When ordered Zn0.75Cd0.25O [Pm-3m] is calculated with PBEsol, the density of states within about 0.4 eV of the Fermi energy is 0.032 states/eV per atom, the shear modulus (VRH average) is 60.22 GPa, the VRH-averaged elastic modulus E is 161.9 GPa, the highest Γ-point phonon frequency of the simulation cell is 538.0 cm⁻¹, the VRH Poisson's ratio is 0.344 and the speed of sound (longitudinal, polycrystalline) is 5.933 km s⁻¹. We ran PW91 on ordered PdPtSi0.5Ge1.5 [I4mm] and found that its density of states within about 0.4 eV of the Fermi energy is 0.219 states/eV per atom. When a nitrogen-for-carbon substitution (N_{C}) (next to 3 Si and 1 W) in WSiC2 [P3m1] (sublattice concentration 1/16) is calculated with PBE, the density of states within about 0.4 eV of the Fermi energy is 0.328 states/eV per atom. We ran PBEsol on an iron-for-molybdenum substitution (Fe_{Mo}) in a sheet of MoTaS4 (doped with 16.7% iron) (remark: doubtful) and found that its density of states within about 0.4 eV of the Fermi energy is 0.345 states/eV per atom.